Calculated properties

DFT-r2SCAN gives a helium interstitial in palladium (Fm-3m) (another low site, He next to 4 Pd, 1.61 Å from the nearest ideal Pd site) (remark: run without spin, though r2SCAN would give the crystal moments) a lowest of the three local vibrational mode energies of He (host atoms fixed) of 41 meV, a ħω_2 of He in the frozen host (ω_1 ≤ ω_2 ≤ ω_3) of 47 meV and a highest vibrational mode energy ħω of He (host atoms fixed) of 63 meV.
DFT-r2SCAN predicts that a helium interstitial in trinickel aluminide (Pm-3m) (most stable site, He next to 6 Ni) (remark: run without spin, though r2SCAN would give the crystal moments) has a lowest of the three local vibrational mode energies of He (host atoms fixed) of 38 meV, a ħω_2 of He in the frozen host (ω_1 ≤ ω_2 ≤ ω_3) of 38 meV and a highest vibrational mode energy ħω of He (host atoms fixed) of 40 meV.
DFT-r2SCAN gives interstitial helium (He_i) diffusion in dititanium nitride (P42/mnm) (at the highest saddle for diffusion in three dimensions, He next to 4 Ti and 3 N) a ħω of He (softer of two modes perpendicular to the path, fixed host) of 102 meV and an upper local-mode energy ħω_⊥ of helium transverse to the path (frozen host) of 121 meV.
DFT-r2SCAN predicts that one He atom captured by the Si monovacancy in cobalt disilicide (Fm-3m) (He next to 7 Si and 6 Co) has a lowest of the three local vibrational mode energies of He (host atoms fixed) of 70 meV, a ħω_2 of He in the frozen host (ω_1 ≤ ω_2 ≤ ω_3) of 87 meV and a highest vibrational mode energy ħω of He (host atoms fixed) of 87 meV.